crystal	symmetry	system	functional	remark	result
β-Ga2O3	C2/m	Zr on Ga's site next to a vacancy of Ga, on the Ga site with 4 O neighbours at a mean 1.84 Å and the Ga site with 4 O neighbours at a mean 1.84 Å, net spin 2 μB at charge +2 and 1 μB at charge +1	HISS + one-dimensional multiphonon theory with HSE06 coupling	the same atoms are lower as another defect; one charge is never the lowest (negative U); the pair isn't bound at some charges; the carrier changes its orbital on the way; one vibration describes it poorly; the host also self-traps holes; from an extrapolated curve; other routes probably dominate; the repulsion is overstated; such values missed their lab check badly, and real capture can be far faster	direct multiphonon capture cross-section at 300 K (hole capture at charge +1) 1.8e-20 cm²
BeO, layered hexagonal, buckling suppressed by constraint, Mg dopant on 8.33% of cation sites	-	0 GPa, Be44Mg4O48 quasirandom supercell, single configuration	r2SCAN+rVV10	-	effective coordination number of Be 3.0; mean bond length of Be 1.566 Å; effective coordination number of Mg 3.8; mean bond length of Mg 1.892 Å; effective coordination number of O 2.8; mean bond length of O 1.570 Å
bixbyite In2O3	Ia-3	Tc-for-In substitution, on In bonded to 6 O at 2.18 Å on average, magnetization 2 μB per cell at charge +2 and 3 μB per cell at charge +1, not the lowest-energy form at charge +2	HISS	such barriers missed their lab check, and real ones can be far lower	classical capture barrier from the configuration-coordinate curves (electron capture at charge +2) 0.49 eV; Marcus capture barrier (electron capture at charge +2) 0.55 eV
the reaction Ir(acac)3* → Ir(acac)2* + acac* on Ir(111) precovered with 7.4 Si per nm²	-	1.61 nm² cell, acac: acetylacetonate	harmonic transition-state theory on optB88-vdW//rev-vdW-DF2	the same calculation in rev-vdW-DF2 missed its lab check on clean surfaces' barriers; DFT didn't follow the whole path; may be too fast, as any rise to the separated fragments isn't counted	log10 of the forward rate constant in s⁻¹ (200 °C) -0.8; log10 of the forward rate constant in s⁻¹ (300 °C) 1.8; log10 of the forward rate constant in s⁻¹ (400 °C) 3.6; log10 of the reaction probability per collision from the gas (300 °C) 0.0
wurtzite GaN	-	pair made of the N vacancy and a Mg-for-Ga substitution, M_tot = 1 μ_B at q = +1, M_tot = 0 μ_B at q = 0	r²SCAN	one charge is never the lowest (negative U); from an extrapolated curve; such values missed their lab check	relaxation energy (charge +1, from the geometry of charge 0) 0.71 eV; Huang Rhys factor (charge +1, from the geometry of charge 0) 29
hexagonal La2O3	P-3m1	N on O's site, net spin 1 μB at charge +2 and 0 μB at charge +1	r²SCAN	one charge is never the lowest (negative U); this method missed its lab check	transition level above valence band (+2/+1) 1.31 eV; transition level below conduction band (+2/+1) 2.92 eV
Pca2₁ Hf0.75Zr0.25O2 with 3.12% Mg on cation sites, compensated by vacancies on 1.56% of O sites	-	σ = 0, Hf23Zr8MgO63 SQS (one configuration), lowest path found for P reversal of 32 f.u., no constraint on the path	r2SCAN+rVV10	-	volume per cation site (at the transition state) 33.06 Å³; theoretical band gap (at the transition state) 4.31 eV
Zn4 adsorbed on clean wurtzite ZnO(10-10)	-	no reaction with the surface	HSE06+D3(BJ)//r2SCAN+rVV10	the same calculation in r2SCAN+rVV10 missed its lab check; the flat form isn't level	energy of the heaped or upright form less the flat-lying form -0.12 eV
As vacancy with added F near the Al2O3/In-terminated InAs(001) interface	-	distance into InAs from interface 1: 2.0 Å (upper cation-terminated (001) face of InAs, Al2O3 overlayer)	HISS	one site in one model; a nearby site is lower; a lower state of another sort isn't counted; includes a wider rearrangement of the stack; the defect moves or rebonds away from this site; its depth differs with its charge; not checked against measurements	binding energy (positive if bound) relative to a free F atom (charge +1 before and after) 3.59 eV; binding energy (positive if bound) relative to a free F atom (Fermi level at the CBM of InAs) 3.86 eV
dissociation of SiH3Cl* into SiH2Cl* and H* on the Si-terminated NbSi2(10-12) surface precovered with 13.7 Si atoms/nm²	-	slab area 1.53 × 10⁻¹⁴ cm² per cell	harmonic transition-state theory on rev-vdW-DF2	this method missed its lab check on clean surfaces' barriers; the surface itself rearranges; the layer has a lower arrangement that the search missed	log10 of the backward rate constant in s⁻¹ (300 °C, per site at unit coverages) 1.2
gaseous GaF3(NHMe2)	-	name: (dimethylamine)trifluorogallium	G0W0@ωB97X-D3(BJ)//ωB97X-D3(BJ)	not checked against measurements	binding energy of occupied level 2 (counted from the highest, with levels of like energy grouped) 13.7 eV; binding energy of occupied level 3 (counted from the highest, with levels of like energy grouped) 14.3 eV; binding energy of occupied level 4 (counted from the highest, with levels of like energy grouped) 14.8 eV; binding energy of occupied level 5 (counted from the highest, with levels of like energy grouped) 14.8 eV; binding energy of occupied level 6 (counted from the highest, with levels of like energy grouped) 15.1 eV; binding energy of occupied level 7 (counted from the highest, with levels of like energy grouped) 15.7 eV
the reaction CH2CH* + O* → C2H2* + OH* on Rh(100)	-	-	rev-vdW-DF2	this method missed its lab check; a lower path, on which other bonds change too, may exist	activation barrier from the separately adsorbed reactants 1.19 eV
baddeleyite (ZrO2)	-	Tc-for-Zr substitution, charge -1, spin 1, about C1 symmetry, nucleus: Tc with 6 O at 2.00 to 2.22 Å, part of the defect and with the most spin	r2SCAN on HSE06 geometries	-	net spin on the atom (in its Voronoi cell) 1.682 electrons
gaseous Ni(dmamp)	-	name: (1-dimethylamino-2-methyl-2-propoxo)nickel	G0W0@ωB97X-D3(BJ)//ωB97X-D3(BJ)	not checked against measurements	binding energy of occupied level 31 (counted from the highest, with levels of like energy grouped) 20.3 eV; binding energy of occupied level 32 (counted from the highest, with levels of like energy grouped) 21.8 eV; binding energy of occupied level 33 (counted from the highest, with levels of like energy grouped) 22.6 eV; binding energy of occupied level 34 (counted from the highest, with levels of like energy grouped) 23.6 eV; binding energy of occupied level 35 (counted from the highest, with levels of like energy grouped) 23.8 eV; binding energy of occupied level 36 (counted from the highest, with levels of like energy grouped) 28.2 eV
amorphous indium gallium zinc oxide with an atomic ratio of In:Ga:Zn = 5:1:6	-	O atom (bonded to 1 In and 3 Zn; 2.86 Å from the defect) at an O vacancy (charge 0; the missing O was bonded to 2 In and 2 Zn; nearest metals In at 1.7 Å, Zn at 1.7 Å, In at 2.4 Å, Zn at 2.7 Å and Zn at 3.1 Å)	HSE06 on r2SCAN geometries	such values missed their lab check; a learned potential made the glass; the sign means little, as η is near 1	quadrupole coupling C_Q of ¹⁷O 3.04 MHz
AlN(10-10), with one F on each top Al and one H on each top N	-	surface Al atom (bonded to F and 3 N, and to N of the adsorbate; 1.2 Å below the adsorbate-free surface's top heavy atom) beside intact adsorbed Hf(NMe2)4, adsorbate coverage of 1.08 per nm²	HSE06 ΔSCF on r2SCAN+rVV10 geometries	its lab check passed, but had no case like this	core-level Al 2p3/2 binding-energy shift (relative to the substrate's own line) 0.80 eV